{"formula": "Au₂Cu", "sg": "P3̄m1", "case": "nickel substituting for copper, on 1 of 9 sublattice sites", "xc": "DFT (PBE)", "average DOS within approximately ±0.4 eV of the Fermi level [states/eV per atom]": 0.372}